Crystal & Case & Method & Remark & Result \\
\hline
OH-terminated wz-CoO(0001), 5.7 bridge-bonded OH per nm², a model for cobalt's native oxide & reaction [C4H9O3P]H* + MoO2Cl2 → [C4H9O3P]MoOCl2(OH)* at a full inhibitor layer of butylphosphonic acid (bound by BuPO3H2 → PC4H10O3* + H*; 2.8 per nm²), 1.40 nm² cell & HSE06-D3(BJ)//r2SCAN+rVV10 & not checked against measurements & ETS relative to the separated reactants -0.87 eV; barrier height measured from the adsorbed state 0.41 eV \\
amorphous MoO3 with 4.1 OH/nm² (model of the native oxide on Mo) & reaction O-H* + Ru(EtCp)(dmpd) → O-Ru(EtCp)* + Hdmpd (Ru(EtCp)(dmpd) = (2,4-dimethylpentadienyl)(ethylcyclopentadienyl)ruthenium), 1.46 nm² cell & r2SCAN+rVV10 & this method missed its lab check on barriers; from a constrained structure, not a true saddle; one patch of a glass that a learned potential made & ETS relative to the separated reactants -0.54 eV \\
bare TiN(100) slab & reaction MoCl5 → MoCl4* + Cl* at a full inhibitor layer of octylphosphonic acid (bound by OctPO3H2 → PC8H18O3* + ½ H2; 5.0 per nm²), 1.78 nm² cell, gas at 10 Pa & transition-state theory on rev-vdW-DF2//r2SCAN+rVV10 & not checked against measurements; a product has no bond to the surface, and might desorb; an unconfirmed saddle; the adsorbed precursor is ionized, so this holds only at about one per cell; the product can fall back, so it assumes a further step that takes 1 s; with estimated vibrations & log10 of the site-normalised net rate (s⁻¹) at 250 °C, parallel reactions not considered -7.5; log10 of the site-normalised net rate (s⁻¹) at 400 °C, parallel reactions not considered -6.4; log10 of the site-normalised net rate (s⁻¹) at 550 °C, parallel reactions not considered -7.3 \\
non-crystalline SiO2 with 4.1 surface OH groups per square nanometer & reaction O-H* + RuCpEt(CO)2 → O-RuEt(CO)2* + CpH (RuCpEt(CO)2 = dicarbonyl(cyclopentadienyl)(ethyl)ruthenium) at a full inhibitor layer of acetic acid (bound by AcOH + OH* → C2H3O2* + H2O; 3.4 per nm²), 1.45 nm² cell & HSE06-D3(BJ)//r2SCAN+rVV10 & not checked against measurements; one patch of a glass that a learned potential made; the slab has a lower form & ETS relative to the separated reactants 1.94 eV; barrier height measured from the adsorbed state 2.70 eV; change in transition-state energy on inhibition, inhibited minus uninhibited, most favourable site on each surface 1.47 eV; reaction energy with the products still adsorbed, referenced to the separated reactants 0.96 eV; overall reaction energy, separated reactants to separated products 1.00 eV \\
clean Cu(111) & RuO4 adsorbed on a full inhibitor layer of butyl(dimethylamino)dimethylsilane (bound by SiMe2(nBu)(NMe2) → SiC8H20N* + ½ H2; 1.3 per nm²), less one molecule per cell,, 1.48 nm² cell & rev-vdW-DF2//r2SCAN+rVV10 & not checked against measurements; a better pose may have been missed & adsorption energy for molecular (undissociated) adsorption, negative if favourable -2.80 eV \\
bare Mo(110) & MoCl5 adsorbed on a full inhibitor layer of FC6H4NH2 (bound by FC6H4NH2 → C6H5NF* + ½ H2; 2.6 per nm²), less one molecule per cell,, 1.54 nm² cell & transition-state theory on rev-vdW-DF2//r2SCAN+rVV10 & not checked against measurements; its electronic state is in doubt; with estimated vibrations & Arrhenius activation energy of molecular desorption at 400 °C 4.62 eV; log10(k_des/s⁻¹) for molecular desorption at 250 °C -26.4; log10(k_des/s⁻¹) for molecular desorption at 400 °C -16.5; log10(k_des/s⁻¹) for molecular desorption at 550 °C -10.2 \\
bare W(110) & reaction [C4H10O3P]H* + Hf(OtBu)4 → [C4H10O3P]Hf(OtBu)3* + tBuOH (Hf(OtBu)4 = tetrakis(tert-butoxo)hafnium) at a full inhibitor layer of butylphosphonic acid (bound by BuPO3H2 → PC4H10O3* + ½ H2; 5.4 per nm²), less one molecule per cell,, 1.48 nm² cell, gas at 10 Pa & transition-state theory on optB88-vdW//r2SCAN+rVV10 & not checked against measurements; a product has no bond to the surface, and might desorb; the reference layer relaxed to a lower form; with estimated vibrations & log10(k_des/s⁻¹) of the gaseous product at 250 °C 10.3 \\
hydroxyl-covered (-111) face of monoclinic-phase HfO2 with 2.3 singly coordinated and 2.3 bridging OH species per nm² & reaction O-H* + HfCl4 → O-HfCl3* + HCl at a full inhibitor layer of butanethiol (bound by BuSH + OH* → C4H9S* + H2O; 3.8 per nm²), less one molecule per cell,, 1.31 nm² cell & HSE06-D3(BJ)//r2SCAN+rVV10 & not checked against measurements; from a constrained structure, not a true saddle & ETS relative to the separated reactants -1.66 eV; barrier height measured from the adsorbed state 0.70 eV; change in transition-state energy on inhibition, inhibited minus uninhibited, most favourable site on each surface 0.99 eV \\
amorphous Si3N4, surface groups: 4.3 NH2/nm² + 4.3 NH/nm² & tricarbonyl(trimethylenemethane)ruthenium adsorbed on a full inhibitor layer of octylphosphonic acid (bound by OctPO3H2 + NH2* → PC8H18O3* + NH3; 4.3 per nm²), less one molecule per cell,, 1.16 nm² cell & ωB97M-V//r2SCAN+rVV10 & not checked against measurements; energies may be too low, as the slab itself rearranged; one patch of a glass that a learned potential made; the reference layer relaxed to a lower form; the slab has a lower form & adsorption energy for molecular (undissociated) adsorption, negative if favourable -0.78 eV \\
clean Ru(0001) & RuO4 adsorbed on a full inhibitor layer of 1-octanethiol (bound by OctSH → C8H17S* + ½ H2; 5.7 per nm²), less one molecule per cell,, 1.57 nm² cell, gas at 10 Pa & transition-state theory on optB88-vdW//r2SCAN+rVV10 & not checked against measurements; its electronic state is in doubt; the reference layer relaxed to a lower form; with estimated vibrations & base-10 logarithm of the equilibrium fractional coverage of the intact adsorbate at 250 °C, without reactions 0.0 \\
Si0.5Ge0.5(100) terminated with OH on the Si atom and H on the Ge atom of every dimer, on alternate sides of the row & reaction Ge-H* + MoOCl4 → Ge-(MoOCl4·H)*, 1.22 nm² cell, gas at 10 Pa & transition-state theory on HSE06-D3(BJ)//r2SCAN+rVV10 & r2SCAN+rVV10 missed its lab check on sticking probabilities; an electron probably moves on adsorption; one random arrangement of the alloy; the product can fall back, so it assumes a further step that takes 1 s; with estimated vibrations & log10 of the site-normalised net rate (s⁻¹) at 150 °C, parallel reactions not considered -12.8; log10 of the site-normalised net rate (s⁻¹) at 250 °C, parallel reactions not considered -10.7; log10 of the site-normalised net rate (s⁻¹) at 350 °C, parallel reactions not considered -9.2; log10 of the site-normalised net rate (s⁻¹) at 450 °C, parallel reactions not considered -8.3 \\
clean distorted cubic-phase TaN(100) & HfCl4 adsorbed, 1.54 nm² cell & rev-vdW-DF2//r2SCAN+rVV10 & not checked against measurements; its electronic state is in doubt; the ideal slab's distortion is peculiar to this cell & adsorption energy for molecular (undissociated) adsorption, negative if favourable -3.62 eV \\
Cl/Si(100)-(2×1) at one Cl per dimer atom & reaction Cl* + HfCp(NMe2)3 → NMe2* + Hf(C5H5)Cl(NMe2)2 (HfCp(NMe2)3 = (cyclopentadienyl)tris(dimethylamido)hafnium), 1.18 nm² cell, gas at 10 Pa & transition-state theory on HSE06-D3(BJ)//r2SCAN+rVV10 & r2SCAN+rVV10 missed its lab check on sticking probabilities; a lower path may exist; an electron probably moves on adsorption & log10 of the site-normalised net rate (s⁻¹) at 150 °C, parallel reactions not considered -13.4; log10 of the site-normalised net rate (s⁻¹) at 250 °C, parallel reactions not considered -11.6; log10 of the site-normalised net rate (s⁻¹) at 350 °C, parallel reactions not considered -10.4; log10 of the site-normalised net rate (s⁻¹) at 450 °C, parallel reactions not considered -9.7 \\
hydroxylated monoclinic ZrO2(-111), with 4.5 bridging OH per nm², carrying the product of O-H* + Mo(NtBu)2(NMe2)2 → O-Mo(NtBu)2(NMe2)* + HNMe2 & reaction Mo(NtBu)2(NMe2)* + H2 → MoH(NtBu)(NHtBu)(NMe2)*, 1.33 nm² cell & r2SCAN+rVV10 & - & length of the H-N bond created by the reaction, measured in the product 1.02 Å; length of the Mo-H bond created by the reaction, measured in the product 1.65 Å \\
clean Rh(111) & reaction Hf(NMe2)4 → C8H23HfN4* + H* (by C-H scission; Hf(NMe2)4 = tetrakis(dimethylamido)hafnium) at a full inhibitor layer of (dimethylamino)trimethylsilane (bound by SiMe3(NMe2) → SiC5H14N* + ½ H2; 2.0 per nm²), 0.99 nm² cell, gas at 10 Pa & transition-state theory on rev-vdW-DF2//r2SCAN+rVV10 & not checked against measurements; its electronic state is in doubt; r2SCAN+rVV10's magnetism here may be an artefact; with estimated vibrations & Arrhenius activation energy Ea with the adsorbed state as initial state, T = 250 °C 0.73 eV; lg(k/s⁻¹) for the reaction starting from the adsorbed state, 250 °C 1.5; log10(k_rev/s⁻¹) at 250 °C 9.2; log10 of the fraction of impinging molecules that react at 250 °C -10.4 \\
non-crystalline Al2O3 with 7.2 surface OH groups per square nanometer & reaction O-H* + InMe3 → O-InMe2* + CH4 (InMe3 = trimethylindium) at a full inhibitor layer of aniline (bound by aniline + OH* → C6H6N* + H2O; 4.5 per nm²), less one molecule per cell,, 1.11 nm² cell, gas at 10 Pa & transition-state theory on optB88-vdW//r2SCAN+rVV10 & not checked against measurements; one patch of a glass that a learned potential made; the slab has a lower form; with estimated vibrations & log10 of the site-normalised net rate (s⁻¹) at 150 °C, parallel reactions not considered -5.5; log10 of the site-normalised net rate (s⁻¹) at 250 °C, parallel reactions not considered -5.1; log10 of the site-normalised net rate (s⁻¹) at 350 °C, parallel reactions not considered -4.8 \\